{"formula": "RbZnI3", "sg": "C2/m", "xc": "HSE06", "calculated smallest direct gap [eV]": 4.197}
{"formula": "BaCaHgBi2", "sg": "Cmc21", "xc": "r²SCAN", "remark": "doubtful: the gap is so narrow that the bands may be crossed or inverted", "calculated smallest direct gap [eV]": 0.020}